LaMgNi4 (F-43m) | DFT (r2SCAN) | −ΔE_rxn for N2 uptake: 4.86 eV per molecule | gravimetric N2 uptake in the first step: 2.1 %
MnFe2Co3 (P4/mmm) | DFT-PBEsol | volumetric mass density: 8.54 g/cm3 | N(EF): 0.43 per eV per atom
Co8Pt3 (I4/mmm), (103) surface | DFT (r2SCAN) | surface energy γ: 2.3 J/m²
SrMg2N2 (P-3m1) | DFT (r2SCAN) | volumetric mass density: 3.80 g/cm3 | decomposition energy (negative if stable): -30 meV/atom | cohesive energy Ec: 3.83 eV per atom
NiPdGe (P4/nmm) | DFT (r2SCAN) | relative energy of the half-Heusler phase: 210 meV/atom
wurtzite-derived Zn2PN3 | r²SCAN+rVV10 | formation energy per atom: -0.6 eV per atom
CsBaBi (F-43m) | HSE06 with spin-orbit coupling | calculated electronic band gap: 1.5 eV
Zr3TaC4 (Pm-3m) | DFT (r2SCAN) | total magnetic moment per atom: 0.0 μB per atom